Simulation summary

Compound	Space group	Theory	Result
NaLiO (sodium lithium oxide)	P4/nmm, no. 129	r²SCAN + SOC	valence spin splitting 0.00 meV; valence spin splitting coefficient α 0.00 eV Å; conduction spin splitting 0.00 meV; conduction spin splitting coefficient α 0.00 eV Å
HgHfSe2 (mercury hafnium selenide)	R3m, no. 160	r²SCAN + SOC	valence spin splitting 0.00 meV; conduction spin splitting 0.00 meV
NaCaVO4 (sodium calcium vanadium oxide)	Cmcm, no. 63	r²SCAN + SOC	valence spin splitting 0.00 meV; valence spin splitting coefficient α 0.00 eV Å; conduction spin splitting 0.00 meV; conduction spin splitting coefficient α 0.00 eV Å
C17H15ClN2O5	P-1, no. 2	r²SCAN + SOC	valence spin splitting 0.00 meV; valence spin splitting coefficient α 0.00 eV Å; conduction spin splitting 0.00 meV; conduction spin splitting coefficient α 0.00 eV Å